Calculated properties

Within r2SCAN+rVV10 for the defects, against the other code's G0W0 band edges, alpha-Ga₄GeO₈ (No. 12) is found to have a p-type Fermi-level pinning energy relative to the G₀W₀ valence band maximum of 2.73 eV.